Simulation summary

formula  symmetry  method  remark  result
tetragonal Cu₂MoTe₄  #121  r²SCAN with spin–orbit coupling  The undoped crystal's own electrons and holes change the coefficient by 10 μV/K or more up to 10¹⁹ per cm³ at 600 K and up to 10²⁰ at 900 K, and the second set's often at heavier doping and lower temperature too. Those values hang on the gap, and on giving electrons and holes the same relaxation time. r2SCAN usually makes a gap too narrow. HSE06 gives these bands a gap of 0.71 eV  undoped Seebeck coefficient (a, 300 K) 314 μV/K; undoped Seebeck coefficient (a, 600 K) 198 μV/K; undoped Seebeck coefficient (a, 900 K) 171 μV/K; undoped Seebeck coefficient (c, 300 K) 216 μV/K; undoped Seebeck coefficient (c, 600 K) 40 μV/K; undoped Seebeck coefficient (c, 900 K) -33 μV/K
monoclinic Ag₂CdGeSeTe₃  #8  r²SCAN with spin–orbit coupling  The undoped crystal's own electrons and holes change the coefficient by 10 μV/K or more up to 10¹⁸ per cm³ at 300 K, up to 10¹⁹ at 600 K and up to 10²⁰ at 900 K, and the second set's often at heavier doping and lower temperature too. Those values, of which some even have their sign reversed, hang on the gap, and on giving electrons and holes the same relaxation time. r2SCAN usually makes a gap too narrow. HSE06 gives these bands a gap of 0.50 eV  undoped Seebeck coefficient (300 K) -139 μV/K; undoped Seebeck coefficient (600 K) -109 μV/K; undoped Seebeck coefficient (900 K) -82 μV/K
orthorhombic ordered Hg₀.₂₅Cd₀.₇₅O  #31  r²SCAN with spin–orbit coupling  The undoped crystal's own electrons and holes change the coefficient by 10 μV/K or more up to 10²⁰ per cm³ at 300 K, up to 10²⁰ at 600 K and up to 10²¹ at 900 K, and the second set's often at heavier doping and lower temperature too. Those values, of which some even have their sign reversed, hang on the gap, and on giving electrons and holes the same relaxation time. r2SCAN usually makes a gap too narrow. HSE06 gives these bands a gap of 0.56 eV  undoped Seebeck coefficient (c, 300 K) -91 μV/K; undoped Seebeck coefficient (c, 600 K) -89 μV/K; undoped Seebeck coefficient (c, 900 K) -89 μV/K
tetragonal O₃W  #129  r²SCAN with spin–orbit coupling  The undoped crystal's own electrons and holes change the coefficient by 10 μV/K or more up to 10¹⁸ per cm³ at 600 K and up to 10¹⁹ at 900 K, and the second set's often at heavier doping and lower temperature too. Those values, of which some even have their sign reversed, hang on the gap, and on giving electrons and holes the same relaxation time. r2SCAN usually makes a gap too narrow. HSE06 gives these bands a gap of 1.70 eV  undoped Seebeck coefficient (600 K) -562 μV/K; undoped Seebeck coefficient (900 K) -384 μV/K